PBEsol run on HfZr3N4 [Imm2], neutral Hf vacancy, 32-atom cell, from the pure elements finished: formation enthalpy = 4.67 eV
PBE run on Al1 As1 Au1 Br1 (010) [Cc], 9.1 Å thin film finished: ionization potential = 5.32 eV
PBE run on Ba1 Hf4 O12 Pb1 Sr2 [I4/mmm] finished: ΔE_f = -3.15 eV/atom
WC run on Nb1 O4 Ti1 [I-4m2] finished: ΔE_f = -2.91 eV/atom
PBEsol run on Ge2 N2 O1 (010) [Cmc21], 5.8 Å thin film finished: electron affinity χ = 5.06 eV
LDA run on In (indium), (111)-oriented slab, ≈10-Å-thick layer (remark: doubtful) finished: DOS near E_F (about ±0.2 eV) = 0.369 states/eV per atom
rev-vdW-DF2 run on Bi1 Ge1 Sb1 Te4 [Pm], freestanding sheet, 1-layer-thick film (remark: doubtful) finished: electron affinity χ = 4.41 eV
PBE+D3(BJ) run on ordered TiS0.25Se1.75 [Pm], As atom occupying a Se lattice site (site 7 of 7), site fraction 1/28 finished: length of lattice vector a = 5.980 Å, lattice constant b = 3.450 Å, c = 12.17 Å, average bond length at the dopant site (3 nearest neighbors) = 2.533 Å, change in cell volume per atom = 0.622 %
r2SCAN run on Mo2 S7 Se1 W2 [Pm], freestanding sheet, 2-layer-thick film finished: calculated band-gap energy = 1.24 eV
r2SCAN run on TaVO5 [P21/m] finished: min. internuclear distance = 1.582 Å
PBE run on ScTaAl2 [Pmn21], (100) surface, 7.6 Å film finished: E_vac − E_F = 3.40 eV
PBEsol run on Mo2 O9 W1 [P-3m1] finished: average volume per atom = 13.7 Å³ per atom
PBE run on Cu2 In1 La1 [Fm-3m], neutral La vacancy, cell size N_atoms = 32 finished: DOS near E_F (about ±0.4 eV) = 0.491 states/eV per atom
PBE run on HfTa3C4 [R-3m], neutral C interstitial, under +3% of biaxial strain in the (111) plane, 32-atom cell finished: DOS near E_F (about ±0.4 eV) = 0.297 states/eV per atom
r2SCAN run on ordered Sc0.75Ga0.25N [C2/m] finished: average volume per atom = 11.0 Å³ per atom
r2SCAN run on VO2 (vanadium dioxide), (100)-oriented slab, ≈9-Å-thick layer finished: E_vac − E_F = 5.96 eV